Computed values

At the r2SCAN+D4 level, a neutral Al_Ba center (14-fold site) in hexagonal Ba5Al6 (space group No. 187) (Al-rich case, periodic cell with 33 atoms) shows a defect formation energy of 1.33 eV. At the r2SCAN+rVV10+SOC level, a neutral Va_Ta center (8-fold site) in tetragonal Ta8Cr (space group No. 139) (Ta-rich case, periodic cell with 27 atoms) shows a defect formation energy of 3.03 eV. At the DFT-r2SCAN level, a neutral Va_Na center in monoclinic NaZnSO4F (space group No. 15) (vs. pure elements, 32 atoms/cell) shows a defect formation energy of 5.67 eV. According to DFT-r2SCAN, a neutral In interstitial in SrIn5 (space group F-43m) (24-atom cell, In-rich) (remark: doubtful) has a defect formation energy of 0.00 eV. At the DFT-r2SCAN level, a neutral Va_Si center (site 9 of 12) in triclinic GeSi12C3 (space group No. 1) (vs. pure elements, 32 atoms/cell) shows a defect formation energy of 0.97 eV. At the DFT-r2SCAN level, a neutral Ni-on-V antisite in V6PtNi (space group Pm-3) (32-atom cell, from the pure elements) shows a defect formation energy of 0.33 eV. According to DFT-r2SCAN, a neutral Va_Rh center in tetragonal RhAl3 (space group No. 136) (Rh-rich case, periodic cell with 32 atoms) has a defect formation energy of 2.82 eV. At the rev-vdW-DF2 level, a neutral Se_S center (site 7 of 7) in trigonal TaSn3S7Se (space group No. 156) (vs. pure elements, 36 atoms/cell) (remark: doubtful: it includes the strain energy of another functional's geometry) shows a defect formation energy of 0.37 eV. At the BEEF-vdW level, a neutral Va_Ga center (site 2 of 7) in rhombohedral Ga7AlAs7Sb (space group No. 160) (vs. pure elements, 48 atoms/cell) (remark: doubtful: it includes the strain energy of another functional's geometry) shows a defect formation energy of 0.69 eV. At the MACE-MPA-0 (machine-learned potential) level, a neutral Zr vacancy (site 1 of 3) in Zr5CN4 (space group Immm) (30-atom cell, from the pure elements) shows a defect formation energy of 3.38 eV. At the PET-OMat-S+D3(BJ) (machine-learned potential) level, a neutral Va_Se center (site 2 of 3) in trigonal WMo2S3Se3 (space group No. 156) (vs. pure elements, 36 atoms/cell) shows a defect formation energy of 3.05 eV. According to DFT-PBEsol, a neutral Va_O center (site 2 of 3) in monoclinic Cs4Fe2O5 (space group No. 15) (vs. pure elements, 44 atoms/cell) (remark: not the ground state) has a defect formation energy of 3.15 eV. According to DFT-r2SCAN, a neutral Va_W center (site 2 of 2) in monoclinic W4Mo3 (space group No. 12) (Mo-rich case, periodic cell with 28 atoms) has a defect formation energy of 3.60 eV. According to DFT-r2SCAN, a neutral W vacancy in NbWCr2 (space group P4/mmm) (32-atom cell, from the pure elements) has a defect formation energy of 5.07 eV. According to DFT-PBEsol, a neutral Mg vacancy in MgPd2Ga (space group P63/mmc) (32-atom cell, from the pure elements) has a defect formation energy of 2.62 eV. At the DFT-r2SCAN level, a neutral Zn-on-Br antisite in RbZn2BO3Br2 (space group R32) (36-atom cell, from the pure elements) shows a defect formation energy of 4.72 eV. According to SevenNet-l3i5 (machine-learned potential), a neutral H_i center in monoclinic Ti10CuSb5 (space group No. 5) (vs. pure elements, 32 atoms/cell) has a defect formation energy of -0.44 eV. According to PET-MAD-S 1.6 (machine-learned potential), a neutral Va_Hf center (next to 4 C and 2 N) in orthorhombic Hf2Ta2C3N (space group No. 47) (vs. pure elements, 32 atoms/cell) has a defect formation energy of 5.55 eV. At the DFT (LDA) level, a neutral Te vacancy (site 3 of 3) in Sc5AsTe5 (space group C2/m) (33-atom cell, from the pure elements) (remark: doubtful: it includes the strain energy of another functional's geometry) shows a defect formation energy of 3.81 eV. According to DFT-PBEsol, a neutral Va_As center (site 2 of 3) in orthorhombic Ga6As5Sb (space group No. 25) (vs. pure elements, 24 atoms/cell) has a defect formation energy of 2.88 eV. At the HSE06+D3(BJ) level, a neutral S vacancy (site 1 of 4) in W2Mo3S4Se6 (space group Cm) (30-atom cell, from the pure elements) (remark: doubtful: it includes the strain energy of another functional's geometry) shows a defect formation energy of 3.87 eV. According to DFT-r2SCAN, a neutral Nb-on-Ge antisite in Ti3Nb2Ge3 (space group P63/mcm) (32-atom cell, from the pure elements) has a defect formation energy of 3.02 eV. According to rVV10, a neutral Va_Te center (site 5 of 6) in monoclinic Mo4SSeTe6 (space group No. 8) (vs. pure elements, 24 atoms/cell) has a defect formation energy of 2.38 eV. According to PET-OMat-S (machine-learned potential), a neutral Va_Si center (site 1 of 4) in tetragonal Ge3Si7 (space group No. 119) (Si-rich case, periodic cell with 50 atoms) has a defect formation energy of 3.62 eV. According to PET-OMAD-S (machine-learned potential), a neutral Va_Mg center in rhombohedral Mg3Rh3Ge (space group No. 166) (vs. pure elements, 28 atoms/cell) has a defect formation energy of 2.42 eV. At the DFT-PBEsol level, a neutral Va_Y center in tetragonal La2Y2Sn2O (space group No. 139) (vs. pure elements, 35 atoms/cell) shows a defect formation energy of 1.38 eV. At the DFT-HSE06 level, a neutral Ni_Ge center (site 2 of 4) in monoclinic Pt3Ni5Ge5Si3 (space group No. 8) (vs. pure elements, 32 atoms/cell) (remark: doubtful: it includes the strain energy of another functional's geometry) shows a defect formation energy of 1.53 eV. According to PET-OMat-S+D3(BJ) (machine-learned potential), a neutral Ga_Al center (site 2 of 5) in monoclinic GaAl5P3As3 (space group No. 6) (vs. pure elements, 24 atoms/cell) has a defect formation energy of 0.27 eV. At the DFT-PBEsol level, a neutral Va_Te center in tetragonal SrAg2Te2 (space group No. 139) (vs. pure elements, 25 atoms/cell) shows a defect formation energy of 1.68 eV. At the r2SCAN+rVV10 level, a neutral Se_i center in trigonal NbMo3Se6Te2 (space group No. 156) (vs. pure elements, 36 atoms/cell) shows a defect formation energy of 1.27 eV. At the DFT-r2SCAN level, a neutral Va_Mo center (site 3 of 3) in rhombohedral TiMo7 (space group No. 166) (Ti-rich case, periodic cell with 32 atoms) (remark: doubtful) shows a defect formation energy of 3.90 eV. At the DFT-PBEsol level, a neutral Va_Pd center (site 1 of 3) in monoclinic PtPd3Ni4Si8 (space group No. 6) (vs. pure elements, 32 atoms/cell) shows a defect formation energy of 2.47 eV.